DFT results

## a-InGaZnO4 obtained at a quenching rate of 270 K ps⁻¹, Ga atom (bonded to 6 O; 3.51 Å from the defect) at an O vacancy holding one H (charge +1; as H on metal; the missing O was bonded to 2 In and 2 Zn; nearest metals Zn at 1.8 Å, Zn at 1.8 Å, In at 2.6 Å, In at 2.7 Å and Ga at 2.8 Å)
r²SCAN results
remark: not checked against measurements; a learned potential made the glass; without the cell's charged background, about 0.2 eV higher per unit of positive charge; with the core hole its sign may differ
Ga 1s binding energy shift without final-state effects, relative to the Ga average in the defect-free film: -0.37 eV
initial-state Ga 1s core-level shift (CLS) from the same atom's binding energy in the pristine structure: 0.15 eV